Simulation summary

vdW-DF2 run on monoclinic Cu2HgSnS3Se (space group Cm) finished: average volume per atom = 25 Å³ per atom
r²SCAN+D3(BJ) run on WSSe (space group P-6m2), -0.5% biaxial strain in the (0001) plane finished: perpendicular strain ε⊥ along the (0001) normal = 0.189 %
PBEsol+DMFT run on monoclinic Fe-Pt-Ni compound FePt3Ni8 (space group P2/m), +1.5% biaxial strain in the (100) plane finished: largest paramagnetic-state d-shell local moment at long times = 2.673 μ_B, maximum equal-time d-shell moment = 2.875 μ_B
r²SCAN run on monoclinic FePSe (space group P2_1/c), +1.5% uniaxial strain along [001] finished: strain-induced change in total energy = 3.323 meV per atom, applied uniaxial stress (σ > 0 for tension) = 4.987 GPa